Calculated properties

formula & case & theory & result \\
\hline
polar Pca2₁ ZrO$_2$ containing Ca on 3.12% of cation sites together with compensating O-site vacancies on 1.56% of O sites & clamped to the polar phase's (111) plane at +3% biaxial strain, in its own lowest orientation, one quasi-random Zr31CaO63 cell & r2SCAN+rVV10 & mean q$_B$(Ca) 1.59 e; mean q$_B$(Zr) 2.69 e; mean q$_B$(O) -1.35 e \\
Pca2₁ HfO$_2$ with Ca on 6.25% and Mo on 6.25% of the cation sites & stress-free, one quasi-random Hf28Ca2Mo2O64 cell & r2SCAN+rVV10 & mean q$_B$(Ca) 1.58 e; mean q$_B$(Hf) 2.73 e; mean q$_B$(Mo) 2.85 e; mean q$_B$(O) -1.33 e \\
Ca-doped, O-deficient tetragonal Hf$_{0.5}$Zr$_{0.5}$O$_2$ (P42/nmc) with Ca on 3.12% of cation sites and compensating vacancies on 1.56% of O sites & clamped to the polar phase's (111) plane at +1% biaxial strain, in its own lowest orientation, one quasi-random Zr16Hf15CaO63 cell & r2SCAN+rVV10 & mean q$_B$(Ca) 1.58 e; mean q$_B$(Hf) 2.73 e; mean q$_B$(Zr) 2.70 e; mean q$_B$(O) -1.36 e \\
antipolar Pbca ZrO$_2$ with a cation-site Ca fraction of 3.12% and O-site vacancy fractions of 1.56% compensating plus 1.56% uncompensated & stress-free, one quasi-random Zr31CaO62 cell & r2SCAN+rVV10 & mean q$_B$(Ca) 1.58 e; mean q$_B$(Zr) 2.65 e; mean q$_B$(O) -1.35 e \\
antipolar orthorhombic (Pbca) HfO2 with Ca on 6.25% of the cation sites and compensating vacancies on 3.12% of the O sites & stress-free, one quasi-random Hf30Ca2O62 cell & r2SCAN+rVV10 & mean q$_B$(Ca) 1.59 e; mean q$_B$(Hf) 2.72 e; mean q$_B$(O) -1.37 e \\
HfO$_2$:Ca (3.12 cat%) in the monoclinic P21/c phase with compensating V_O on 1.56% of sites & clamped to the polar phase's (001) plane at 0% biaxial strain, in its own lowest orientation, one quasi-random Hf31CaO63 cell & r2SCAN+rVV10 & mean q$_B$(Ca) 1.57 e; mean q$_B$(Hf) 2.72 e; mean q$_B$(O) -1.36 e \\
HfO$_2$:Ca (6.25 cat%) in the monoclinic P21/c phase with compensating V_O on 3.12% of sites & clamped to the polar phase's (001) plane at -2% biaxial strain, in its own lowest orientation, one quasi-random Hf30Ca2O62 cell & r2SCAN+rVV10 & mean q$_B$(Ca) 1.56 e; mean q$_B$(Hf) 2.71 e; mean q$_B$(O) -1.36 e \\